We ran DLPNO-CCSD(T)/CBS//B3LYP-D4 plus ωB97M-V/SMD solvation on B-O bond breaking by aqueous HF etchant in a B(OH)2-OSi(OH)3 cluster model of BSG (borosilicate glass) (1 further explicit water, etchant at 1 mol/L, associative path) (remark: this method missed its lab check) and found that its ΔGRC relative to isolated reactants (T = 25 °C) is 22.2 kJ/mol, its G_rel of the B–F bond-forming, H-transfer transition state TS1 (25 °C, zero at separated reactants) is 64.5 kJ/mol, its free-energy difference at 25 °C (first intermediate, an adduct, minus separated reactants) is 61.1 kJ/mol, its ΔG‡(TS2, H transfer) measured from the separated reactants at 25 °C is 75.0 kJ/mol, its free energy of intermediate 2 (an adduct) with respect to the isolated reactants at 25 °C is 19.1 kJ/mol and its relative free energy of TS3 (2 H transfers, 25 °C, isolated reactants = 0) is 59.8 kJ/mol.
We ran r2SCAN-D4/SMD//B3LYP-D4 on HCl-induced splitting of InF2(H2O)-NHIn(OH)2(H2O) (InN model cluster) at its In–N bond under aqueous conditions (3 further explicit waters, etchant at 1 mol/L, its parts already together, a path on which the metal first binds the new group) (remark: this method missed its lab check; includes the metal's uptake of water; the metal may hold too few waters; forms with a further bridge, which can be much lower, were left out) and found that its ΔGRC relative to isolated reactants (T = 25 °C) is -103.7 kJ/mol, its ΔG of TS1 for In-Cl bond formation at 25 °C with respect to the separate reactants is -81.2 kJ/mol, its Gibbs free energy of the intermediate (bond intact, new non-water ligand on the metal) relative to the separated reactants at 25 °C is -127.5 kJ/mol, its G_rel of transition state 2 (H transfer and In–N bond rupture, 25 °C, zero at the isolated reactants) is -59.2 kJ/mol and its Gibbs free energy of the product complex relative to the separated reactants at 25 °C is -131.8 kJ/mol.
When the aqueous cleavage of the Si-O bond of Si(OH)3-OH by water (helped by acetic acid) (3 further explicit waters, etchant at 1 mol/L, associative path) is calculated with ωB97M-V/C-PCM//B3LYP-D4 (remark: this method missed its lab check), the ΔGRC relative to isolated reactants (T = 25 °C) is 15.3 kJ/mol, the ΔG_TS1 vs. isolated reactants (Si–O bond making plus 2 H transfers, T = 25 °C) is 75.0 kJ/mol, the Gibbs free energy of the intermediate (adduct) relative to the separated reactants at 25 °C is 51.2 kJ/mol, the G_rel(TS2) at 25 °C (Si–O bond rupture, isolated reactants = 0) is 50.5 kJ/mol and the Gibbs free energy of the product complex relative to the separated reactants at 25 °C is 16.2 kJ/mol.
We ran r2SCAN-D4/SMD//B3LYP-D4 on the aqueous cleavage of the Ge-Si bond of GeH2-Si on an edge of a ten-atom cage cut from silicon and capped with H, as on a (100) face, with Si elsewhere (a cluster model of SiGe) by water (3 further explicit waters, in pure water, direct path with no adduct) (remark: this method missed its lab check) and found that its ΔGRC relative to isolated reactants (T = 25 °C) is 17.4 kJ/mol, its ΔG of the intermediate vs. separated reactants (bond broken, new group bound to the center, 25 °C) is 154.7 kJ/mol and its Gibbs free energy of the product complex relative to the separated reactants at 25 °C is 50.2 kJ/mol.
When water-induced Ge–N bond breaking at an oxidized germanium nitride surface under aqueous conditions (cluster model: GeF3-NH2) (3 further explicit waters, in pure water, associative path) is calculated with ωB97M-V/C-PCM//B3LYP-D4 (remark: this method missed its lab check), the ΔGRC relative to isolated reactants (T = 25 °C) is 30.9 kJ/mol, the free-energy difference at 25 °C (first intermediate, an adduct, minus separated reactants) is -20.1 kJ/mol, the ΔG‡(TS2, H transfer) measured from the separated reactants at 25 °C is -12.2 kJ/mol, the free energy of intermediate 2 (an adduct) with respect to the isolated reactants at 25 °C is -16.3 kJ/mol, the relative free energy of TS3 (2 H transfers, 25 °C, isolated reactants = 0) is -11.2 kJ/mol and the ΔG(separated reactants → adduct IM3) at 25 °C is -52.8 kJ/mol.
We ran r2SCAN-D4/SMD//B3LYP-D4 on Si–Sb bond cleavage in Si(OH)3–SbH2 (cluster model of Sb-doped Si) by aqueous HF2⁻ (3 further explicit waters, etchant at 1 mol/L, associative path) (remark: this method missed its lab check) and found that its ΔGRC relative to isolated reactants (T = 25 °C) is 2.7 kJ/mol, its ΔG of TS1 for Si-F bond formation at 25 °C with respect to the separate reactants is 49.2 kJ/mol, its free-energy difference at 25 °C (first intermediate, an adduct, minus separated reactants) is 26.8 kJ/mol, its Gibbs free energy of the second intermediate (bond cleaved, new group on the central atom) relative to the separated reactants at 25 °C is -19.4 kJ/mol, its relative Gibbs energy of the third transition state (hydrogen transfer, 25 °C, separated reactants = 0) is -12.4 kJ/mol and its Gibbs free energy of the product complex relative to the separated reactants at 25 °C is -89.3 kJ/mol.
When H2O2/HCl oxidation of the Si-H bond in the SiGe cluster model Si(GeH3)3-H, in water (3 further explicit waters, etchant at 1 mol/L, its parts already together, one-step oxidation) is calculated with ωB97M-V/C-PCM//B3LYP-D4 (remark: this method missed its lab check), the ΔGRC relative to isolated reactants (T = 25 °C) is 40.9 kJ/mol and the Gibbs free energy of the product complex relative to the separated reactants at 25 °C is -389.5 kJ/mol.
When H2PO4⁻ attack on the Si-O bond of Si(OH)2-O in the Si(OH)2O(SiH2O)3 ring, a cluster model of SiO2, in water (3 further explicit waters, etchant at 1 mol/L, associative path) is calculated with r2SCAN-D4/SMD//B3LYP-D4 (remark: this method missed its lab check), the ΔGRC relative to isolated reactants (T = 25 °C) is 0.1 kJ/mol, the ΔG of TS1 for Si-O bond formation at 25 °C with respect to the separate reactants is 45.1 kJ/mol, the free-energy difference at 25 °C (first intermediate, an adduct, minus separated reactants) is 37.7 kJ/mol, the ΔG‡(TS2, H transfer) measured from the separated reactants at 25 °C is 60.9 kJ/mol, the free energy of intermediate 2 (an adduct) with respect to the isolated reactants at 25 °C is 63.5 kJ/mol and the Gibbs free energy of the product complex relative to the separated reactants at 25 °C is 0.9 kJ/mol.
We ran LC-ωPBE-D3(BJ)/SMD//B3LYP-D4 on the aqueous cleavage of the Si-Cl bond of Si(SiH3)3-Cl (a cluster model of silicon after a halogen's etch) by acid hydrolysis with H3O⁺ (1 further explicit water, etchant at 1 mol/L, direct path with no adduct) (remark: this method missed its lab check; with so few waters the separated reactants lie too high, so the etchant seems too reactive) and found that its ΔGRC relative to isolated reactants (T = 25 °C) is 34.3 kJ/mol.
We ran ωB97M-V/C-PCM//B3LYP-D4 on H2F3⁻-mediated Si–N bond breaking in the Si(NH2)F2-NHSiH3 cluster model of silicon nitride in water (3 further explicit waters, etchant at 1 mol/L, associative path) (remark: this method missed its lab check) and found that its ΔGRC relative to isolated reactants (T = 25 °C) is 33.2 kJ/mol, its G_rel of the Si–F bond-forming, H-transfer transition state TS1 (25 °C, zero at separated reactants) is 44.5 kJ/mol, its free-energy difference at 25 °C (first intermediate, an adduct, minus separated reactants) is 12.9 kJ/mol, its TS2 free energy vs. free reactants (3 H transfers, 25 °C) is 25.4 kJ/mol, its free energy of intermediate 2 (an adduct) with respect to the isolated reactants at 25 °C is -39.4 kJ/mol and its Gibbs energy of the third activated complex (Si-O bond forming) minus the summed Gibbs energies of the individual reactants at 25 °C is -9.3 kJ/mol.
We ran r2SCAN-D4/SMD//B3LYP-D4 on the aqueous-phase hydrolysis of the Ti-O linkage by H3O⁺ in the Ti(OH)3-OTi(OH)3 cluster representing TiO2 (1 further explicit water, etchant at 1 mol/L, hydrolysis) (remark: this method missed its lab check; includes the metal's uptake of water; the metal may hold too few waters; with so few waters the separated reactants lie too high, so the etchant seems too reactive; forms with a further bridge, which can be much lower, were left out) and found that its ΔGRC relative to isolated reactants (T = 25 °C) is -22.8 kJ/mol, its Gibbs energy of activation Δ‡G from separated reactants (titanium–oxygen bond cleavage, T = 25 °C) is 35.4 kJ/mol and its Gibbs free energy of the product complex relative to the separated reactants at 25 °C is 25.2 kJ/mol.
When Si-H bond cleavage in SiH2(GeH3)-H, a SiGe cluster model, by aqueous HF with H3O⁺ (3 further explicit waters, etchant at 1 mol/L, its parts already together, direct path with no adduct) is calculated with ωB97M-V/C-PCM//B3LYP-D4 (remark: this method missed its lab check), the ΔGRC relative to isolated reactants (T = 25 °C) is 44.7 kJ/mol, the transition-state Gibbs energy with respect to the separated reactants at 25 °C (Si-F bond forming, Si-H bond breaking, 3 hydrogen transfers) is 111.2 kJ/mol and the Gibbs free energy of the product complex relative to the separated reactants at 25 °C is -40.2 kJ/mol.
We ran LC-ωPBE-D3(BJ)/SMD//B3LYP-D4 on Si-O bond breaking by HF2⁻(aq) in SiGe modeled as a SiH(GeH3)2-OH cluster (3 further explicit waters, etchant at 1 mol/L, associative path) (remark: this method missed its lab check) and found that its ΔGRC relative to isolated reactants (T = 25 °C) is 20.7 kJ/mol, its ΔG of TS1 for Si-F bond formation at 25 °C with respect to the separate reactants is 62.3 kJ/mol, its Gibbs free energy of the intermediate (adduct) relative to the separated reactants at 25 °C is 38.5 kJ/mol, its Gibbs free energy of TS2 (Si–O bond cleavage with 2 H transfers) relative to the separated reactants at 25 °C is 48.4 kJ/mol and its Gibbs free energy of the product complex relative to the separated reactants at 25 °C is 6.4 kJ/mol.
We ran ωB97M-V/SMD//B3LYP-D4 on the aqueous cleavage of the Si-C bond of Si(OH)3-C6H5 (a cluster model of a low-k film, as made or after a plasma) by HF (3 further explicit waters, etchant at 1 mol/L, direct path with no adduct) (remark: this method missed its lab check) and found that its ΔGRC relative to isolated reactants (T = 25 °C) is 13.2 kJ/mol, its Gibbs energy at 25 °C of the hydrogen-transfer transition state TS1 with respect to the infinitely separated reactants is 126.1 kJ/mol, its Gibbs free energy of the intermediate (bond intact) relative to the separated reactants at 25 °C is 99.4 kJ/mol, its Gibbs energy of the second transition state relative to the separated reactants (Si-F forms and Si-C breaks, 25 °C) is 120.5 kJ/mol and its Gibbs free energy of the product complex relative to the separated reactants at 25 °C is -100.6 kJ/mol.
We ran LC-ωPBE-D3(BJ)/SMD//B3LYP-D4 on HF2⁻-mediated Si–N bond breaking in the SiF3-NHSiH3 cluster model of silicon nitride in water (2 further explicit waters, etchant at 1 mol/L, associative path) (remark: this method missed its lab check) and found that its ΔGRC relative to isolated reactants (T = 25 °C) is 22.8 kJ/mol, its G_rel of the Si–F bond-forming, H-transfer transition state TS1 (25 °C, zero at separated reactants) is 26.3 kJ/mol, its free-energy difference at 25 °C (first intermediate, an adduct, minus separated reactants) is -17.7 kJ/mol, its free energy of intermediate 2 (an adduct) with respect to the isolated reactants at 25 °C is -1.6 kJ/mol, its ΔG(separated reactants → adduct IM3) at 25 °C is -56.4 kJ/mol and its fourth transition-state free energy with respect to infinitely separated reactants (silicon–nitrogen bond cleavage, 25 °C) is -22.0 kJ/mol.
When rupture of the Si-N bond of Si(NH2)2(OH)-NH2 (cluster model of silicon nitride) in aqueous solution by the anion HO2⁻ with its O-O bond kept (3 further explicit waters, etchant at 1 mol/L, associative path) is calculated with ωB97M-V/SMD//B3LYP-D4 (remark: this method missed its lab check), the ΔGRC relative to isolated reactants (T = 25 °C) is 5.0 kJ/mol, the ΔG of TS1 for Si-O bond formation at 25 °C with respect to the separate reactants is 38.2 kJ/mol, the free-energy difference at 25 °C (first intermediate, an adduct, minus separated reactants) is 18.9 kJ/mol, the ΔG‡(TS2, H transfer) measured from the separated reactants at 25 °C is 33.2 kJ/mol, the free energy of intermediate 2 (an adduct) with respect to the isolated reactants at 25 °C is 8.0 kJ/mol and the relative Gibbs energy of the third transition state (hydrogen transfer, 25 °C, separated reactants = 0) is 15.1 kJ/mol.